vdW-DF-C09 predicts that the (110) surface plane of tetragonal CuAg<sub>3</sub>La<sub>4</sub> (P4/mmm) (13.1 Å film) has a vacuum work function of 2.23 eV.
PET-MAD-S 1.6 (machine-learned potential) gives the (010) surface plane of monoclinic Hf<sub>2</sub>Se<sub>3</sub> (P2<sub>1</sub>/m) (3.7 Å film) a γ<sub>surf</sub> of 0.70 J m⁻².
DFT-r2SCAN gives NbW3S8 (Pm) (remark: doubtful: it includes the strain energy of another functional's geometry) a ΔE<sub>f</sub> of -1.00 eV per atom.
LAK gives tetragonal KHI<sub>2</sub> (I4/mcm) (remark: doubtful) a direction-averaged hole mass m<sub>h</sub> (harmonic mean) of 0.817 m0.
DFT-PBEsol predicts that Zr substituting for Au in Pd2Au (I4/mmm) (1 in 9) (remark: doubtful) has a substitution energy of -3.63 eV.
DFT-HSE06 predicts that monoclinic La<sub>6</sub>GeTe<sub>5</sub> (C2/m) (remark: doubtful: it includes the strain energy of another functional's geometry) has a ΔE<sub>f</sub> of -1.75 eV per atom.
r2SCAN+SOC gives the (110) surface of HfZr4Zn (P4/mmm) (8.9 Å film) an average DOS within approximately ±0.2 eV of the Fermi level of 1.519 states/eV per atom.
DFT-PBEsol predicts that Fe2Pt2Ni5 (C2/m) has a ΔE<sub>f</sub> of -0.04 eV per atom.
DFT-PBEsol gives Fe5Ni (C2/m) (remark: not the ground state) a separation of the closest pair of atoms of 2.382 Å.
vdW-DF-cx gives the (100) surface plane of monoclinic ordered Sn<sub>0.4</sub>Si<sub>0.2</sub>Ge<sub>0.4</sub> (C2/m) (9.4 Å film) (remark: doubtful) an average DOS within approximately ±0.2 eV of the Fermi level of 0.565 states/eV per atom.
DFT-HSE06 predicts that the (010) surface plane of orthorhombic Al<sub>5</sub>CuPtSr (Imm2) (7.3 Å film) (remark: doubtful: it includes the strain energy of another functional's geometry) has a γ<sub>surf</sub> of 1.29 J m⁻².
DFT-PBEsol predicts that a Ga<sub>Cd</sub> center in monoclinic ordered Cd<sub>0.5</sub>Hg<sub>0.5</sub>S<sub>0.5</sub>Te<sub>0.5</sub> (Cm) (under +1.5% of biaxial strain in the (11-20) plane (on the ordered crystal's own axes), 12.5% Ga) has a cell parameter a of 7.673 Å, a cell length b of 4.291 Å, a c-axis length of 7.280 Å, a mean distance between the dopant and its 4 nearest neighbours of 2.495 Å and a change in average atomic volume of -0.097 %.